Q: What does LAK on r²SCAN geometries give for an O atom (bonded to 2 In, 1 Ga and 1 Zn; 3.21 Å from the defect) at an O vacancy holding two H (charge +2; as one H on metal and a hydroxyl; the missing O was bonded to 1 In, 1 Ga and 1 Zn; nearest metals In at 2.0 Å, Ga at 2.0 Å, Zn at 2.5 Å, Zn at 2.9 Å and Ga at 2.9 Å) in amorphous InGaZnO4 generated with a cooling rate of 3 K/ps (remark: such values missed their lab check; a learned potential made the glass)?
A: The ¹⁷O NMR quadrupolar coupling parameter C_Q is -2.59 MHz.